formula & space group & system & theory & remark & result & experiment \\
\hline
Sr2CaAs2O8 & R-3m, rhombohedral & - & r2SCAN meta-GGA & - & electron band mass 0.43 m_e & - \\
Fe13Ge3 (iron germanide) & Pm-3m, cubic & Pd dopant on a Ge site (Pd_Ge), 1 out of 6 & r2SCAN meta-GGA & - & substitutional energy 0.18 eV & - \\
Ba5Sr4 & I4/mmm & (100) surface, 21.5 Å film & HSE06 hybrid DFT & doubtful: it includes the strain energy of another functional's geometry & surface energy γ 0.31 J m-2 & - \\
V2O5 & P-1 & - & TPSSh & - & calculated largest E_g near the Fermi energy 2.696 eV; calculated energy separation between the highest filled and lowest empty states 2.696 eV & V2O5 (Pmmn): band gap 2.23 eV \\
MnRh2S4 (manganese rhodium sulfide) & I41/amd, tetragonal & - & r2SCAN meta-GGA & - & highest spin moment of any atom 4.182 Bohr magnetons & - \\
SrZn2AlSi (strontium zinc aluminum silicide) & I4mm, tetragonal & neutral Al vacancy (V_Al), calculated in a cell of 25 atoms & HSE06 hybrid DFT & - & density of electronic states g(E) within roughly 0.4 eV on either side of the Fermi level 0.275 states/eV per atom & - \\
KCl2 (potassium chloride) & C2/m, monoclinic & (010) surface plane, 10.8 Å thick film & HSE12 & - & calculated direct gap E_g,dir 3.854 eV & - \\
SrPd4Ag & F-43m & Zr substituting for Sr, 1 in 4 & SevenNet-l3i5 (machine-learned potential) & - & substitutional energy -0.36 eV & - \\